Computed values

compound & symmetry & case & experiment & functional & remark & result \\
\hline
CrRhNi$_6$ & Fmmm, No. 69 & - & - & MACE-MPA-0 (machine-learned potential) & - & Voigt–Reuss–Hill shear modulus 94.42 GPa; E$_{VRH}$ 244.9 GPa; ν (Hill average) 0.297; longitudinal sound velocity v$_l$ (polycrystalline) 5.993 km/s; v$_t$ (polycrystal) 3.221 km/s; Debye temperature derived from elastic moduli 473.5 K \\
In$_5$AlP$_3$Sb$_3$ & P3m1, No. 156 & - & - & SevenNet-0 (machine-learned potential) & - & Voigt–Reuss–Hill shear modulus 13.73 GPa; E$_{VRH}$ 37.13 GPa; elastic constant C$_{11}$ 61.93 GPa; elastic constant C$_{12}$ 31.72 GPa; elastic constant C$_{13}$ 30.52 GPa; elastic constant C$_{33}$ 68.68 GPa \\
Ti$_2$Tl$_3$ & Fdd2, No. 43 & - & - & PET-OMat-S (machine-learned potential) & - & Voigt–Reuss–Hill shear modulus 23.08 GPa; E$_{VRH}$ 61.84 GPa; ν (Hill average) 0.340; longitudinal sound velocity v$_l$ (polycrystalline) 2.986 km/s; v$_t$ (polycrystal) 1.472 km/s; Debye temperature derived from elastic moduli 175.3 K \\
RbAgC$_2$ & P4$_2$/mmc, No. 131 & on the lattice of CsAgC2 & - & PET-OMAD-S (machine-learned potential) & - & Voigt–Reuss–Hill shear modulus 10.18 GPa; E$_{VRH}$ 26.49 GPa; elastic constant C$_{11}$ 137.6 GPa; elastic constant C$_{12}$ 2.61 GPa; elastic constant C$_{13}$ 3.86 GPa; elastic constant C$_{33}$ 11.14 GPa \\
RbBiSTe & R3m & - & - & DFT (PBEsol) & - & Voigt–Reuss–Hill shear modulus 18.06 GPa; E$_{VRH}$ 45.85 GPa; elastic constant C$_{11}$ 60.41 GPa; elastic constant C$_{12}$ 18.48 GPa; elastic constant C$_{13}$ 21.78 GPa \\
Mn$_7$PdN$_2$ & P4/mmm, No. 123 & - & - & MACE-MPA-0 (machine-learned potential) & not the ground state & Voigt–Reuss–Hill shear modulus 95.71 GPa; E$_{VRH}$ 237.3 GPa; elastic constant C$_{11}$ 267.1 GPa; elastic constant C$_{12}$ 76.52 GPa; elastic constant C$_{13}$ 97.15 GPa; elastic constant C$_{33}$ 296.0 GPa \\
BAl$_4$P$_4$As & R3m, No. 160 & - & - & PET-OMat-S (machine-learned potential) & - & Voigt–Reuss–Hill shear modulus 46.26 GPa; E$_{VRH}$ 117.4 GPa; elastic constant C$_{11}$ 143.2 GPa; elastic constant C$_{12}$ 52.71 GPa; elastic constant C$_{13}$ 46.58 GPa; elastic constant C$_{33}$ 189.2 GPa \\
Pb2Cd3SnTe6 & P3m1 & - & - & PET-OMAD-S (machine-learned potential) & - & Voigt–Reuss–Hill shear modulus 19.21 GPa; E$_{VRH}$ 50.62 GPa; elastic constant C$_{11}$ 70.04 GPa; elastic constant C$_{12}$ 30.16 GPa; elastic constant C$_{13}$ 37.54 GPa; elastic constant C$_{33}$ 66.39 GPa \\
RbKBrI & P4/mmm & - & - & PET-OMat-S+D3(BJ) (machine-learned potential) & - & Voigt–Reuss–Hill shear modulus 6.41 GPa; E$_{VRH}$ 16.54 GPa; elastic constant C$_{11}$ 22.20 GPa; elastic constant C$_{12}$ 15.04 GPa; elastic constant C$_{13}$ 3.00 GPa; elastic constant C$_{33}$ 32.24 GPa \\
Ag$_2$TeBr$_6$ & R$\bar{3}$, No. 148 & - & - & MACE-MPA-0+D3(BJ) (machine-learned potential) & - & Voigt–Reuss–Hill shear modulus 7.51 GPa; E$_{VRH}$ 19.88 GPa; elastic constant C$_{11}$ 32.75 GPa; elastic constant C$_{12}$ 16.26 GPa; elastic constant C$_{13}$ 11.21 GPa; elastic constant C$_{33}$ 27.44 GPa \\
Hg$_2$GeSiAs$_4$ & P1, No. 1 & - & - & PET-OMAD-S (machine-learned potential) & - & Voigt–Reuss–Hill shear modulus 20.02 GPa; E$_{VRH}$ 53.13 GPa; max. Γ phonon freq. (computed cell) 365.4 cm-1; ΔE relative to the I$\bar{4}$ configuration 64.53 meV/atom; ν (Hill average) 0.327; longitudinal sound velocity v$_l$ (polycrystalline) 3.402 km/s \\
MgTi2N & C2/m & - & - & PET-OMat-S (machine-learned potential) & doubtful & Voigt–Reuss–Hill shear modulus 58.19 GPa; E$_{VRH}$ 145.9 GPa; ν (Hill average) 0.254; longitudinal sound velocity v$_l$ (polycrystalline) 6.832 km/s; v$_t$ (polycrystal) 3.923 km/s; Debye temperature derived from elastic moduli 529.4 K \\
MnFePtNi & Imm2 & - & - & MACE-MPA-0 (machine-learned potential) & - & Voigt–Reuss–Hill shear modulus 88.33 GPa; E$_{VRH}$ 227.3 GPa; ν (Hill average) 0.286; longitudinal sound velocity v$_l$ (polycrystalline) 5.040 km/s; v$_t$ (polycrystal) 2.757 km/s; Debye temperature derived from elastic moduli 389.0 K \\
Ge$_3$Nb$_3$N$_4$O$_6$ & Amm2, No. 38 & - & - & SevenNet-0 (machine-learned potential) & - & Voigt–Reuss–Hill shear modulus 48.50 GPa; E$_{VRH}$ 129.6 GPa; ν (Hill average) 0.336; longitudinal sound velocity v$_l$ (polycrystalline) 5.966 km/s; v$_t$ (polycrystal) 2.962 km/s; Debye temperature derived from elastic moduli 430.2 K \\
HfAl4C5 & R-3m & - & - & SevenNet-l3i5 (machine-learned potential) & - & Voigt–Reuss–Hill shear modulus 77.67 GPa; E$_{VRH}$ 204.1 GPa; elastic constant C$_{11}$ 279.5 GPa; elastic constant C$_{12}$ 90.01 GPa; elastic constant C$_{13}$ 157.1 GPa; elastic constant C$_{33}$ 293.9 GPa \\
TlInMnSnI6 & R3 & - & - & PET-OMat-S (machine-learned potential) & - & Voigt–Reuss–Hill shear modulus 5.81 GPa; E$_{VRH}$ 15.64 GPa; elastic constant C$_{11}$ 23.57 GPa; elastic constant C$_{12}$ 14.05 GPa; elastic constant C$_{13}$ 12.84 GPa; elastic constant C$_{33}$ 25.70 GPa \\
ScTi2N3 & P-3m1 & - & - & PET-OMAD-S (machine-learned potential) & - & Voigt–Reuss–Hill shear modulus 176.4 GPa; E$_{VRH}$ 424.3 GPa; elastic constant C$_{11}$ 457.9 GPa; elastic constant C$_{12}$ 110.7 GPa; elastic constant C$_{13}$ 139.3 GPa; elastic constant C$_{33}$ 448.6 GPa \\
RbCdBiBr$_6$ & P312, No. 149 & - & - & PET-OMAD-S (machine-learned potential) & - & Voigt–Reuss–Hill shear modulus 4.12 GPa; E$_{VRH}$ 11.01 GPa; elastic constant C$_{11}$ 24.84 GPa; elastic constant C$_{12}$ 14.59 GPa; elastic constant C$_{13}$ 8.60 GPa; elastic constant C$_{33}$ 9.11 GPa \\
ZnTiGeO5 & C2/c & - & - & MACE-MPA-0 (machine-learned potential) & - & Voigt–Reuss–Hill shear modulus 57.25 GPa; E$_{VRH}$ 150.4 GPa; ν (Hill average) 0.314; longitudinal sound velocity v$_l$ (polycrystalline) 6.930 km/s; v$_t$ (polycrystal) 3.610 km/s; Debye temperature derived from elastic moduli 517.4 K \\
Ba$_5$Ga$_6$ & P$\bar{6}$m2, No. 187 & - & - & PET-OMat-S (machine-learned potential) & - & Voigt–Reuss–Hill shear modulus 14.80 GPa; E$_{VRH}$ 37.12 GPa; elastic constant C$_{11}$ 45.38 GPa; elastic constant C$_{12}$ 10.97 GPa; elastic constant C$_{13}$ 15.70 GPa; elastic constant C$_{33}$ 52.88 GPa \\
Ta$_2$NbAl$_5$ & I4/mmm, No. 139 & - & - & PET-OMAD-S (machine-learned potential) & - & Voigt–Reuss–Hill shear modulus 77.14 GPa; E$_{VRH}$ 194.1 GPa; elastic constant C$_{11}$ 198.7 GPa; elastic constant C$_{12}$ 132.7 GPa; elastic constant C$_{13}$ 76.58 GPa; elastic constant C$_{33}$ 236.2 GPa \\
RbGaAsH & P6$_3$mc, No. 186 & - & - & DFT (PBEsol) & - & Voigt–Reuss–Hill shear modulus 22.89 GPa; E$_{VRH}$ 56.40 GPa; elastic constant C$_{11}$ 77.96 GPa; elastic constant C$_{12}$ 29.75 GPa; elastic constant C$_{13}$ 16.75 GPa \\
La$_4$Y$_4$SnGe$_3$C$_2$ & Amm2, No. 38 & - & - & MACE-MPA-0 (machine-learned potential) & - & Voigt–Reuss–Hill shear modulus 36.32 GPa; E$_{VRH}$ 90.16 GPa; ν (Hill average) 0.241; longitudinal sound velocity v$_l$ (polycrystalline) 4.311 km/s; v$_t$ (polycrystal) 2.518 km/s; Debye temperature derived from elastic moduli 279.5 K \\
Cd4S3Te & Cmmm & - & - & DFT (PBEsol) & - & Voigt–Reuss–Hill shear modulus 31.18 GPa; E$_{VRH}$ 82.06 GPa; ν (Hill average) 0.316; longitudinal sound velocity v$_l$ (polycrystalline) 4.232 km/s; v$_t$ (polycrystal) 2.196 km/s; Debye temperature derived from elastic moduli 262.7 K \\
RbK5P2 & P3m1 & - & - & DFT (PBEsol) & - & Voigt–Reuss–Hill shear modulus 6.94 GPa; E$_{VRH}$ 18.11 GPa; elastic constant C$_{11}$ 26.22 GPa; elastic constant C$_{12}$ 14.57 GPa; elastic constant C$_{13}$ 5.90 GPa \\
Co$_3$Ni$_3$GeSi$_5$ & Pmm2, No. 25 & - & - & PET-OMat-S (machine-learned potential) & - & Voigt–Reuss–Hill shear modulus 66.96 GPa; E$_{VRH}$ 177.9 GPa; ν (Hill average) 0.328; longitudinal sound velocity v$_l$ (polycrystalline) 6.254 km/s; v$_t$ (polycrystal) 3.163 km/s; Debye temperature derived from elastic moduli 465.0 K \\
La$_3$Au$_2$Sn$_4$ & C2/m, No. 12 & - & - & PET-OMAD-S (machine-learned potential) & - & Voigt–Reuss–Hill shear modulus 21.84 GPa; E$_{VRH}$ 58.40 GPa; ν (Hill average) 0.337; longitudinal sound velocity v$_l$ (polycrystalline) 3.175 km/s; v$_t$ (polycrystal) 1.575 km/s; Debye temperature derived from elastic moduli 175.6 K \\
In$_2$Ga$_2$Al$_3$Sb$_7$ & R3m, No. 160 & - & - & PET-MAD-S 1.6 (machine-learned potential) & - & Voigt–Reuss–Hill shear modulus 24.63 GPa; E$_{VRH}$ 62.91 GPa; elastic constant C$_{11}$ 83.83 GPa; elastic constant C$_{12}$ 30.55 GPa; elastic constant C$_{13}$ 25.55 GPa; elastic constant C$_{33}$ 92.71 GPa \\
HfZrPtTe$_6$ & Cm, No. 8 & - & - & rVV10 & - & Voigt–Reuss–Hill shear modulus 16.13 GPa; E$_{VRH}$ 41.18 GPa; ν (Hill average) 0.276 \\
ScAgO2 & P63/mmc & on the lattice of LuAgO2 & - & r2SCAN meta-GGA & - & Voigt–Reuss–Hill shear modulus 40.19 GPa; E$_{VRH}$ 103.2 GPa; elastic constant C$_{11}$ 137.8 GPa; elastic constant C$_{12}$ 31.81 GPa; elastic constant C$_{13}$ 42.60 GPa \\
cubic perovskite BaSnO$_3$ & - & at 2 GPa & BaSnO3 (Pm-3m) at ambient pressure: shear modulus = 99.9 GPa (ceramic, 298 K, 95% dense); BaSnO3 (cubic, Pm-3m) at ambient pressure: Young's modulus = 244 GPa (ceramic), Poisson's ratio = 0.22 (ceramic, 298 K, about 95% dense, derived from measured E and G) & DFT (PBEsol) & - & Voigt–Reuss–Hill shear modulus 100.5 GPa; E$_{VRH}$ 249.2 GPa; elastic constant C$_{11}$ 301.7 GPa; elastic constant C$_{12}$ 88.98 GPa; elastic constant C$_{44}$ 96.71 GPa; ν (Hill average) 0.240 \\
Cu$_3$Co$_2$PtNi$_2$ & Fmmm, No. 69 & - & - & PET-OMat-S (machine-learned potential) & - & Voigt–Reuss–Hill shear modulus 69.32 GPa; E$_{VRH}$ 183.4 GPa; ν (Hill average) 0.323; longitudinal sound velocity v$_l$ (polycrystalline) 4.953 km/s; v$_t$ (polycrystal) 2.532 km/s; Debye temperature derived from elastic moduli 369.7 K \\